Computed values

With CHGNet 0.3.0 (machine-learned potential), we obtain for Ti2ZrN3 [C2/m, no. 12] (+2.4% biaxial strain in the (010) plane) a strain energy of 10.07 meV/atom and an average in-plane stress (tensile positive) of 6.332 GPa.

Calculations on ZnHg2CdS4 [Cm, no. 8] (+4.5% shear strain between [010] and [100]) with PBEsol yield a strain energy of 2.156 meV/atom and a shear stress of 0.633 GPa.

Calculations on ReBiO4 [Cmcm] (-2% uniaxial strain along [001]) with PET-MAD-S 1.6 (machine-learned potential) yield a strain energy of 3.049 meV/atom and a uniaxial stress σ (positive in tension) of -3.754 GPa.

Calculations on Cd3Zn3S5Se [P3m1] (+3% uniaxial strain along [11-20], other dimensions held) with PET-OMat-S (machine-learned potential) yield a strain energy of 5.523 meV/atom and a uniaxial stress σ (positive in tension) of 2.419 GPa.

Calculations on LuFe2O4 [C2/m] (-2% biaxial strain in the (001) plane) with MACE-MPA-0 (machine-learned potential) yield a strain energy of -0.096 meV/atom and an average in-plane stress (tensile positive) of -4.067 GPa.

Calculations on Cd2SeTe [R3m, no. 160] (+3% biaxial strain in the (0001) plane) with PBEsol yield a strain energy of 12.37 meV/atom and an average in-plane stress (tensile positive) of 2.183 GPa.

Calculations on tetragonal TiBaO3 (+2% biaxial strain in the (110) plane, other dimensions held) with rigid-ion Morse (force field) (remark: doubtful) yield a strain energy of 12.04 meV/atom and an average in-plane stress (tensile positive) of 7.174 GPa.

Calculations on W3TaO8 [Pmmm, no. 47] (-0.75% biaxial strain in the (100) plane) with PET-OMAD-S (machine-learned potential) yield a strain energy of 2.181 meV/atom and an average in-plane stress (tensile positive) of -4.104 GPa.

With PBEsol, we obtain for AgNa3O [Pm-3m, no. 221] (-2.4% biaxial strain in the (001) plane, other dimensions held) a strain energy of 6.232 meV/atom and an average in-plane stress (tensile positive) of -2.091 GPa.

With LDA, we obtain for HgCd5S2Se4 [P3m1, no. 156] (+0.8% biaxial strain in the (0001) plane) a strain energy of 0.973 meV/atom and an average in-plane stress (tensile positive) of 0.747 GPa.

With PBEsol, we obtain for BiYSbO4Br [I4/mmm, no. 139] (-0.75% biaxial strain in the (001) plane) a strain energy of 1.443 meV/atom and an average in-plane stress (tensile positive) of -1.911 GPa.

With MACE-MPA-0+D3(BJ) (machine-learned potential), we obtain for Al4PAs3 [Cm, no. 8] (-2.25% biaxial strain in the (001) plane, other dimensions held) a strain energy of 14.11 meV/atom and an average in-plane stress (tensile positive) of -4.675 GPa.